Computed values

According to PBEsol ΔSCF on r²SCAN+rVV10 geometries, a surface Zr atom (bonded to 6 O, and to N of the adsorbate; 1.0 Å below the adsorbate-free surface's top heavy atom) beside the adsorbed product of the step O-H* + Hf(NMe2)4 → O-Hf(NMe2)3* + HNMe2 on hydroxylated monoclinic ZrO2(001), with 7.5 bridging OH per nm² (coverage 0.93 per nm²) (remark: its lab check passed, but had no case like this; the product may have lower forms; less sure for a transition metal in a compound) has a ΔBE(Zr 3d5/2) vs. the substrate peak of -0.15 eV.